Simulation summary

[optB88-vdW//rev-vdW-DF2] reaction Ru(cymene)(tmm)* → Ru(cyclo[C(CH(CH3)2)CHCHC(CH2)CHCH])(tmm)* + H* on Ru(0001) precovered with 5.0 H per nm², 1.59 nm² cell, cymene: p-cymene, tmm: trimethylenemethane (remark: the same calculation in rev-vdW-DF2 missed its lab check on clean surfaces' barriers; the search may have missed a lower arrangement of the layer): Ea from the adsorbed reactant = 0.35 eV, ΔETS relative to the clean surface (gas-phase reference for both) = 0.07 eV
[rev-vdW-DF2] bond-breaking step MoO2F* → MoO2* + F* on carbon-precovered molybdenum (110), 7.1 C nm⁻², 1.12 nm² cell (remark: this method missed its lab check on clean surfaces' barriers; the surface itself rearranges; the layer has a lower arrangement that the search missed; the barrier may be too high, as the path starts above the reactants' lowest state; the search may have missed a lower arrangement of the layer; may include a further rebuilding of the surface; DFT didn't follow the whole path): Ea from the adsorbed reactant = 0.58 eV